formula, symmetry, system, functional, remark, result
"HfO2(-111) (monoclinic, hydroxylated, terminal OH 2.3/nm², bridging OH 2.3/nm²)", -, "band of the Mo-C stretch of C bonded to Mo and O (the higher in wavenumber of 2 such; one mode per cell) at the reacting site after the step Mo(CO)6 → Mo(CO)5* + CO, 1.3 nm² cell", r2SCAN+rVV10, the product may have lower forms, average length of the stretching bonds 1.977 angstrom; Cartesian interatomic force constant along the bond 12.6 eV/Å²; participation of the named motion in the band 62 %
titanium monosilicide, Pnma, "lithium impurity atoms dissolved, rich limits set by the pure elements or spontaneous vacancies, ignoring other compounds", optB86b-vdW on r2SCAN geometries, not checked against measurements, "activation energy for interstitial diffusion at equilibrium under Ti-rich conditions, referenced to the most stable site 3.68 eV; activation energy for interstitial diffusion at equilibrium under Si-rich conditions, referenced to the most stable site 3.81 eV"